Computed values

1. PbHg2Zn3Se6 [Pmm2]: r2SCAN computed band gap 0.86 eV
2. TiCo2CuAlGa [Amm2]: PBEsol reflectance at 589 nm 53.02 %, index of refraction n for 589 nm light 4.141, absorption index k at 589 nm 2.971, index of refraction n for 193 nm light 1.504, absorption index k at 193 nm 2.380
3. Be2Ge2PSbAs2 [P1], P1 atomic arrangement with 67% mixed pairs: N12-SX (remark: doubtful: a label or description may not fit the structure that was computed) computed band gap 1.03 eV
4. RbTl2TaSe4 [I-42m]: PBEsol computed band gap 2.05 eV